Formula  Space group  System  Theory  Remark  Result
SrPdSn3  I4mm  neutral Sn-on-Pd antisite, 25-atom cell  HSE06  -  average DOS within approximately ±0.4 eV of the Fermi level 0.287 states/eV per atom
Ga1 I5 Na4(010) slab  No. 12  d_slab = 9.1 Å  vdW-DF2  -  electron affinity 2.30 eV
Fe1 Mo1 Ni1 Pt1  -  (100) thin film, ≈7 Å thick, Fe → Mn substitution at the outermost Fe sites  PBEsol  -  mean NN distance 2.516 Å; vertical distance between the top and bottom atoms 5.776 Å; nearest-neighbour separation between a substitutional atom and the host film 2.645 Å
C2 Hf2 N1 Zr1(101̄0) slab  No. 164  d_slab = 5.6 Å  HSE06  -  calculated bandgap energy 0.00 eV
Cu1 In1 Nb1 Rh1  No. 216  Hf_Nb defect, substitution level 1/8  r2SCAN  -  calculated energy gap between occupied and unoccupied states 0.000 eV
Cs2SnZn2Te4  C2/m  (010) surface, 9.0 Å film  r2SCAN  -  surface energy σ 0.22 J m⁻²
Cd4 Hg2 Se3 Te3  No. 6  V_Cd⁰ defect (next to 1 Se and 3 Te), 24-atom cell, μ_i = μ_i(pure element)  MACE-MPA-0 (machine-learned potential)  -  E_f 1.59 eV
V2Pt2SSe7  Pm  Te substituting for Se (site 2 of 7), 1 in 14  HISS  -  M_tot per cell 4 Bohr magnetons; highest spin magnetic moment among all atomic sites 1.418 Bohr magnetons
Au1 Ca1 Sr2  No. 63  -  r2SCAN  -  lattice parameter a 4.228 Å; length of lattice vector b 13.93 Å; unit-cell parameter c 10.50 Å
Ba2 Ca1 Sr1  No. 99  -  PET-OMat-S (machine-learned potential)  -  V/N 55.5 Å³/atom
Au3 In1  No. 221  In_Au⁰ defect, 32-atom supercell  HSE06  doubtful  average DOS within approximately ±0.4 eV of the Fermi level 0.289 states/eV per atom
Ge2SnF8  -  neutral Sn-on-Ge antisite in a sheet, 33-atom cell  r²SCAN+rVV10  doubtful  ionization energy 7.12 eV